{"compound": "BrI2Na3", "space_group": "P-3m1", "method": "GGA-PBE", "εs": 8}
{"compound": "ordered Cd0.25Mg0.75S0.25Se0.75", "space_group": "R3m", "method": "LDA", "εs": 8}
{"compound": "phoenicochroite (CrO5Pb2)", "system": "ε_[100] = -0.8%, uniaxial", "method": "r²SCAN", "εs": 24}
{"compound": "alpha-PbO2-type H2Mg", "system": "+2% biaxial strain parallel to (001)", "method": "GGA-PBE", "εs": 11}
{"compound": "MgZnS2", "space_group": "P-4m2", "method": "GGA-PBEsol", "εs": 8}
{"compound": "AsO6PbSb", "space_group": "P312", "method": "GGA-PBE", "εs": 19}
{"compound": "defect chalcopyrite CdIn2Te4", "space_group": "I-4", "system": "+1.6% uniaxial strain along [001]", "method": "r²SCAN", "εs": 11}
{"compound": "ordered In0.5Ga0.5S", "space_group": "P-6m2", "system": "ε_[0001] = -1.5%, uniaxial", "method": "PBE+D3(BJ)", "remark": "doubtful", "εs": 10}
{"compound": "pyrite-type PtP2", "space_group": "Pa-3", "system": "+1.5% biaxial strain in the (001) plane", "method": "GGA-PBEsol", "εs": 23}
{"compound": "6H-SZn", "system": "ε_[0001] = -3%, uniaxial", "method": "GGA-PBE", "εs": 9, "experiment": "unstrained SZn (phase not stated): static permittivity 8.7"}
{"compound": "ordered CsCl0.5Br0.5", "space_group": "R-3m", "method": "GGA-PBE", "εs": 6}
{"compound": "β-Li3O4P", "space_group": "Pmn2_1", "system": "-0.75% biaxial strain parallel to (100)", "method": "GGA-PBE", "εs": 6}
{"compound": "AsCsF6", "space_group": "R-3", "system": "keeping the RbAsF6 lattice", "method": "GGA-PBEsol", "εs": 4}
{"compound": "α-NaH2N", "space_group": "Fddd", "system": "+3% uniaxial strain along [001]", "method": "GGA-PBEsol", "εs": 5}
{"compound": "MgCdTe2", "space_group": "P3m1", "system": "-1.5% biaxial strain in the (0001) plane", "method": "GGA-PBEsol", "εs": 9}
{"compound": "c-BN", "system": "external pressure of 3 GPa", "method": "r2SCAN+D3(BJ)", "εs": 7, "experiment": "BN (zincblende, F-43m) at ambient pressure: static permittivity 7.1"}